Computed values

crystal, symmetry, case, theory, remark, formation energy [eV/atom]
Ag2SnTe3 (silver tin telluride), "Imm2, orthorhombic", -, DFT-LDA, doubtful: it includes the strain energy of another functional's geometry, -0.06
RbCd4As3 (rubidium cadmium arsenide), "P4/mmm, tetragonal", -, LAK, doubtful: it includes the strain energy of another functional's geometry, -0.35
ordered InSe0.75S0.25, "Pm, monoclinic", -, optB86b-vdW, doubtful: it includes the strain energy of another functional's geometry, -0.51
HfZrO4, I41/a, -, LAK, doubtful: it includes the strain energy of another functional's geometry, -3.83
beta-InSe, P63/mmc, "sheet, 1 layer", MACE-MPA-0+D3(BJ) (machine-learned potential), -, -0.44
InGaBiI (indium gallium bismuth iodide), "P63mc, hexagonal", -, GGA-PBE, -, -0.12
ordered K0.5Na0.5Ta0.5Nb0.5O3, "Pmmm, orthorhombic", -, GGA-PBE, -, -2.58
langasite-type Ba3Zn3P2TeO14, -, -, GGA-PBE, -, -2.21